DFT results

We ran HSE06 on a neutral O vacancy (site 2 of 2) in MnZnTi2O6 (R3) (40-atom cell) and found that its calculated widest gap near the Fermi level is 1.903 eV, its calculated gap between filled and empty levels is 1.903 eV, its net spin moment of the cell is 20 μB and its largest spin moment on one atom is 4.328 μB.